{"compound": "chalcopyrite CaGeN2 (001)/tetragonal Ga2AsP (001) [zincblende (100)]", "method": "r2SCAN+rVV10", "work of separation [J/m²]": 1.77, "shortest distance across [Å]": 1.85, "interface dipole [eV]": -0.857}
{"compound": "CsCl-type NdZn (110)/trigonal SrMg2N2 (10-11)", "method": "r2SCAN+rVV10", "remark": "this method failed a lab check: work of separation", "work of separation [J/m²]": 1.01}